First-principles data

formula, case, functional, remark, C_Q (e²qQ/h) of ¹⁷O [MHz]
"a-InGaZnO4 (low density, 5.53 g/cc)", "O atom (bonded to 1 In and 2 Ga at 1.80 to 2.08 Å), defect-free, quenched sample 7", HSE06 on r2SCAN geometries, such values missed their lab check; a learned potential made the glass, 5.59